monoclinic KAgMnBr₄ (P2₁/m); r2SCAN+U+rVV10; V/N: 29.7 Å³/atom
tetragonal CuAu₆Zn₂ (P4₂/mnm); r²SCAN; DOS at E_F with SOC: 0.27 per eV per atom
RaSnF4 (P4/nmm); r2SCAN+rVV10; V/N: 17.5 Å³/atom
rhombohedral AuBi₂As (R3̄m); r2SCAN+rVV10; calculated band gap with SOC: 0.00 eV
orthorhombic K₄BaH₆ (Cmcm); r²SCAN; distance between the nearest potassium and hydrogen atoms: 2.60 Å; distance between the nearest barium and hydrogen atoms: 2.61 Å
tetragonal RaFe₂S₄ (I4/m); HSE; calculated VBM–CBM gap: 2.40 eV
Ba4EuPd3O12 (C2/m); r²SCAN; average partial charge on barium by Bader partitioning: 1.62 e; average partial charge on europium by Bader partitioning: 2.08 e; average partial charge on palladium by Bader partitioning: 1.46 e; average partial charge on oxygen by Bader partitioning: -1.08 e
tetragonal LaRh₂IrB (P4/mmm); r²SCAN; formation energy per atom: -0.68 eV/atom
ZrAuGa (P63mc); r²SCAN; bulk modulus B_0: 131 GPa
orthorhombic Ba₂MgAl (Cmcm); r²SCAN; resistivity–mean free path product along the worst axis: 79.1 ×10⁻¹⁶ Ω m²; transport spin polarization P_t: 24 %
orthorhombic Mg₅Ga (Amm2); r²SCAN; C44: 16.6 GPa; C55: 7.7 GPa; C66: 20.7 GPa
Rb2Cu2PuS4 (C2/m); r²SCAN; effective mass of electrons: 17.00 m0
orthorhombic BaPtInSn₂ (Imm2); r²SCAN; average Bader volume of Ba: 27.4 Å^3; average Bader volume of Pt: 28.5 Å^3; average Bader volume of In: 23.9 Å^3; average Bader volume of Sn: 27.9 Å^3
MoSi (Pnma); r²SCAN; volume-normalized absorption cross section of a small nanosphere in water (400–700 nm): 10 μm²/μm³; volume-normalized absorption cross section of a small nanosphere in water (700–1350 nm): 3.0 μm²/μm³
tetragonal LaZn₂Sn₂ (I4/mmm); r²SCAN; ω_p: 4.99 eV; root mean square (RMS) electron velocity on the Fermi surface: 7.34 ×10⁵ m/s; ρ_0 × λ: 15.3 ×10⁻¹⁶ Ω m²; lowest Drude plasma frequency: 4.21 eV; max. plasma freq.: 6.27 eV; resistivity scaling figure of merit ρλ for the best axis: 10.0 ×10⁻¹⁶ Ω m²
MnFe2Ir5 (Pbam); r²SCAN; ω_p: 3.05 eV; root mean square (RMS) electron velocity on the Fermi surface: 2.68 ×10⁵ m/s; ρ_0 × λ: 15.7 ×10⁻¹⁶ Ω m²; lowest Drude plasma frequency: 2.08 eV; max. plasma freq.: 3.51 eV; resistivity scaling figure of merit ρλ for the best axis: 12.6 ×10⁻¹⁶ Ω m²
orthorhombic CuGaZrS₃ (Cmcm); r²SCAN; ΔE_hull: 135 meV atom⁻¹; cohesive energy: 4.58 eV/atom; D_calc: 4.46 g/cm3
orthorhombic SrCuCrS₃ (Cmcm); r²SCAN; electron DOS effective mass: 2.0 m0; conduction band effective density of states N_c at room temperature: 7e+19 per cm³; energy offset of the next same-spin conduction band: 0.33 eV; separation between E_c↑ and E_c↓: 0.89 eV; hole effective mass m_h*: 0.94 m0; hole density-of-states effective mass: 0.96 m0
monoclinic Na₂Ca₃PaSe₆ (C2/m); r2SCAN+rVV10 shifted to the HSE06 gap; calculated E_onset − E_g: 0.09 eV; photon energy hν at the 10 per micron onset of direct absorption: 4.35 eV; absorption coefficient at 589 nm from direct transitions: 0.00 per μm; ideal solar cell efficiency for a 0.5 μm thick absorber with direct absorption only: 7.6 %
Ra2CrNpO6 (Fm-3m); r2SCAN+U; V/N: 14.8 Å³/atom
tetragonal YSi₃ (I4/mmm); r²SCAN; ω_p: 4.14 eV; root mean square (RMS) electron velocity on the Fermi surface: 5.70 ×10⁵ m/s; ρ_0 × λ: 18.0 ×10⁻¹⁶ Ω m²; lowest Drude plasma frequency: 3.63 eV; max. plasma freq.: 4.37 eV; resistivity scaling figure of merit ρλ for the best axis: 16.4 ×10⁻¹⁶ Ω m²
ZnSnP4O12 (C2/c); r²SCAN; occupation n_3p per P atom: 1.1; DOS-weighted average of E − E_VBM over occupied P 3p states: -7.01 eV; occupation n_2p per O atom: 4.9; DOS-weighted average of E − E_VBM over occupied O 2p states: -4.40 eV
MnSn2SbS5 (Cmc21), 119Sn Mössbauer spectrum; r2SCAN+rVV10; site-averaged isomer shift δ_IS (CaSnO₃ or SnO₂ reference): 3.30 mm/s
hexagonal Zr₆CoAs₂ (P6̄2m); r²SCAN; orbital-resolved DOS at E_F for Zr 4d (eV⁻¹ per Zr atom): 0.88; orbital-resolved DOS at E_F for Co 3d (eV⁻¹ per Co atom): 0.70; orbital-resolved DOS at E_F for As 4s (eV⁻¹ per As atom): 0.009; orbital-resolved DOS at E_F for As 4p (eV⁻¹ per As atom): 0.072
tetragonal Sr₂CuZn₇ (P4̄m2); r²SCAN; volume-normalized absorption cross section of a small nanosphere in water (400–700 nm): 23 μm²/μm³; volume-normalized absorption cross section of a small nanosphere in water (700–1350 nm): 3.5 μm²/μm³
Sc2Mg2C (R-3m); r²SCAN; C11: 143 GPa; C12: 37.5 GPa; C13: 16.0 GPa; C33: 117 GPa; C44: 22.8 GPa; C14: -15.4 GPa
monoclinic V₄MnFe (C2/m); r²SCAN; C44: 80.8 GPa; C55: 79.7 GPa; C66: 69.0 GPa; C15: 24.0 GPa; C25: 2.8 GPa; C35: -4.3 GPa
MgAg7Zn5 (Imm2); r²SCAN; interband contribution to ε_2 at 3 eV: 5.8; interband contribution to ε_2 at 5 eV: 3.0
monoclinic Ca₃Zn₄Ga₂ (C2/m); r²SCAN; bandwidth of hyperbolic dispersion: 0.00 eV; average imaginary part of the interband relative permittivity (800–2500 nm): 40
hexagonal Ca₂La₃Bi₃ (P6₃/mcm); r2SCAN+rVV10; formation energy per atom: -0.98 eV/atom
monoclinic BaGa₂ZrCl₈ (P2/m); r2SCAN+rVV10 shifted to the HSE06 gap; static refractive index n(0): 1.97; ε_inf: 3.88; index of refraction at 589 nm: 2.07; static electronic birefringence: 0.178; optical anisotropy Δn (589 nm): 0.269; Abbe number (ν_d): 11
Sc4GaC2S (P-6m2); r²SCAN; average Bader volume of Sc: 10.4 Å^3; average Bader volume of Ga: 31.2 Å^3; average Bader volume of C: 18.0 Å^3; average Bader volume of S: 22.8 Å^3